MS1 run on Rb4NiO4 (space group C2/m), neutral missing Rb atom (6-fold site), 36-atom cell, chemical potentials of the pure elements (remark: doubtful: it includes the strain energy of another functional's geometry) finished: ΔE_f = 2.19 eV
r²SCAN run on Mg3Y3RhAgCu (space group P3), neutral N at an interstitial site, 27-atom cell, chemical potentials of the pure elements finished: ΔE_f = -2.08 eV
MS1 run on Li2TlGaSe4 (space group I-4), neutral Ga antisite on the Tl site, 64-atom cell, chemical potentials of the pure elements (remark: doubtful: it includes the strain energy of another functional's geometry) finished: ΔE_f = -1.10 eV
HSE06 run on Ca2IrO4 (space group Cmmm), neutral missing O atom (4-fold site), 28-atom cell, chemical potentials of the pure elements (remark: doubtful: it includes the strain energy of another functional's geometry) finished: ΔE_f = 3.36 eV
PET-OMat-S (machine-learned potential) run on TiMo6Co (space group C2/m), neutral Ti antisite on the Mo site (next to 3 Co, 10 Mo and 1 Ti), 24-atom cell, chemical potentials of the pure elements finished: ΔE_f = -0.75 eV
BEEF-vdW run on VPd9Zn2 (space group P4/mmm), neutral Zn vacancy, 48-atom cell, from the pure elements (remark: doubtful: it includes the strain energy of another functional's geometry) finished: ΔE_f = 2.25 eV
HSE06 run on CaAu2Zn5 (space group Immm), neutral Au-on-Zn antisite (10-fold site), 24-atom cell, from the pure elements (remark: doubtful: it includes the strain energy of another functional's geometry) finished: ΔE_f = -0.20 eV
rev-vdW-DF2 run on Ag4Cu (space group I4/mmm), neutral missing Ag atom (next to 8 Ag and 4 Cu), 25-atom cell, Cu-rich growth conditions (remark: doubtful: it includes the strain energy of another functional's geometry) finished: ΔE_f = 1.12 eV
r²SCAN run on Sn3Si5C3Ge5 (space group Pm), neutral C antisite on the Ge site (site 2 of 5), 32-atom cell, chemical potentials of the pure elements finished: ΔE_f = 1.68 eV
HSE06 run on Sr2Bi2O2Te3 (space group C2/m), neutral He at an interstitial site, 27-atom cell, chemical potentials of the pure elements (remark: doubtful: it includes the strain energy of another functional's geometry) finished: ΔE_f = 0.69 eV
SevenNet-0 (machine-learned potential) run on Ba3Ga4Si2 (space group C2/m), neutral Si interstitial, 27-atom cell, from the pure elements finished: ΔE_f = 0.68 eV
HSE06 run on MgPb3Sn2Te6 (space group P-1), neutral Te vacancy (next to 2 Mg, 3 Pb and 1 Sn), 36-atom cell, from the pure elements (remark: doubtful: it includes the strain energy of another functional's geometry) finished: ΔE_f = 2.21 eV
HSE06 run on Ge2Sb4STe7 (space group Cm), neutral S-on-Ge antisite (6-fold site), 42-atom cell, from the pure elements (remark: doubtful: it includes the strain energy of another functional's geometry) finished: ΔE_f = 1.18 eV
MACE-MPA-0 (machine-learned potential) run on TiNb5Mo6 (space group Immm), neutral Ti antisite on the Mo site (next to 7 Nb and 1 Ti), 24-atom cell, chemical potentials of the pure elements finished: ΔE_f = 0.25 eV
PBEsol run on TiPd7 (space group Fm-3m), neutral Ti vacancy, 32-atom cell, Ti-rich finished: ΔE_f = 3.07 eV
MACE-MPA-0 (machine-learned potential) run on YAuBi2 (space group P4/mmm), neutral Au antisite on the Bi site, 32-atom cell, chemical potentials of the pure elements finished: ΔE_f = -0.19 eV
PET-OMat-S (machine-learned potential) run on Mn2RhSe4 (space group P1), neutral missing Se atom (next to 4 Mn and 1 Rh), 35-atom cell, chemical potentials of the pure elements finished: ΔE_f = 1.66 eV
r²SCAN run on YCu6Ge2 (space group P4/mmm), neutral B at an interstitial site, 36-atom cell, chemical potentials of the pure elements finished: ΔE_f = 1.48 eV
MS-B86bl run on HfTi3Pd2 (space group P4mm), neutral Hf antisite on the Ti site (site 1 of 3), 24-atom cell, chemical potentials of the pure elements (remark: doubtful: it includes the strain energy of another functional's geometry) finished: ΔE_f = 0.04 eV
MACE-MPA-0 (machine-learned potential) run on Rb3PtO4 (space group I4/mmm), neutral missing Rb atom (8-fold site), 32-atom cell, chemical potentials of the pure elements finished: ΔE_f = 2.74 eV
PBEsol run on MgHg3Zn2Te6 (space group P3m1), neutral missing Zn atom (site 1 of 2), 36-atom cell, chemical potentials of the pure elements (remark: doubtful) finished: ΔE_f = 2.20 eV
HSE06 run on Ta7Mo (space group Pmmm), neutral Mo antisite on the Ta site (site 4 of 5), 32-atom cell, Mo-rich growth conditions (remark: doubtful: it includes the strain energy of another functional's geometry) finished: ΔE_f = -0.25 eV
PET-OMat-S (machine-learned potential) run on Fe2CoPtB2 (space group Fmm2), neutral Co antisite on the Pt site, 36-atom cell, chemical potentials of the pure elements finished: ΔE_f = -0.62 eV
HSE06 run on Ti6C5O (space group C2/m), neutral missing C atom (site 3 of 3), 36-atom cell, chemical potentials of the pure elements (remark: doubtful: it includes the strain energy of another functional's geometry) finished: ΔE_f = 1.13 eV
HSE06 run on WMoRuIr (space group Pmmm), neutral Ru antisite on the Mo site, 32-atom cell, chemical potentials of the pure elements (remark: doubtful: it includes the strain energy of another functional's geometry) finished: ΔE_f = -0.13 eV
OFR2 run on Pd7AlGe2 (space group I4/mmm), neutral missing Pd atom (11-fold site), 30-atom cell, chemical potentials of the pure elements (remark: doubtful: it includes the strain energy of another functional's geometry) finished: ΔE_f = 1.44 eV
r2SCAN+SOC run on CaPdGa11 (space group P-1), neutral missing Ga atom (7-fold site), 26-atom cell, chemical potentials of the pure elements (remark: doubtful: it includes the strain energy of another functional's geometry) finished: ΔE_f = -0.35 eV
r2SCAN+D3(BJ)-ATM+SOC run on Hf3S2Se3Te (space group Cm), neutral Te self-interstitial, 27-atom cell, chemical potentials of the pure elements (remark: doubtful: it includes the strain energy of another functional's geometry) finished: ΔE_f = 2.69 eV
HSE06 run on Zr4InC2S (space group P-6m2), neutral C self-interstitial, 32-atom cell, chemical potentials of the pure elements (remark: doubtful: it includes the strain energy of another functional's geometry) finished: ΔE_f = 2.85 eV
r²SCAN run on Rb2Ag2ZrSe2Te2 (space group C2), neutral Se self-interstitial, 36-atom cell, chemical potentials of the pure elements finished: ΔE_f = 0.45 eV
MACE-MPA-0 (machine-learned potential) run on Sr2Rh4Sn3Sb (space group P-4m2), neutral Sb antisite on the Rh site (site 2 of 3), 30-atom cell, chemical potentials of the pure elements finished: ΔE_f = 1.16 eV
HSE06 run on Ti4Ta3NbC8 (space group P-1), neutral Ti antisite on the Ta site (site 1 of 2), 32-atom cell, chemical potentials of the pure elements (remark: doubtful: it includes the strain energy of another functional's geometry) finished: ΔE_f = -0.52 eV